Formula & Space group & Case & Method & Remark & Result \\
\hline
GaAl5P3As3 & P3m1 & +2% biaxial strain in the (0001) plane, other dimensions held & DFT (PBEsol) & - & hole effective mass (harmonic mean over directions) 0.260 m_e; strain energy per atom 9.995 meV atom⁻¹; half-trace of the in-plane stress tensor (compression negative) 3.554 GPa \\
CsAlSeTe & Fmmm & - & DFT (PBE) & - & hole effective mass (harmonic mean over directions) 0.591 m_e \\
Cs2HgS2 & Pbam & - & DFT (PBEsol) & - & hole effective mass (harmonic mean over directions) 2.917 m_e \\
Sr$_2$HfGeO$_6$ & Fm$\bar{3}$m & - & DFT (PBE) & doubtful & hole effective mass (harmonic mean over directions) 1.193 m_e \\
InAl3O6 & Cm & on the lattice of InGa3O6 & DFT (PBEsol) & - & hole effective mass (harmonic mean over directions) 5.697 m_e \\
yttrium indium aluminum nitride (YIn$_2$AlN$_4$) & Pm & - & LAK & - & hole effective mass (harmonic mean over directions) 1.496 m_e \\
BaZrO$_2$I$_2$ & P4mm & - & DFT (r2SCAN) & doubtful & hole effective mass (harmonic mean over directions) 0.788 m_e \\
SnGe$_4$Si$_7$ & Cm & +1.5% uniaxial strain along [010] & DFT (LDA) & - & hole effective mass (harmonic mean over directions) 0.151 m_e \\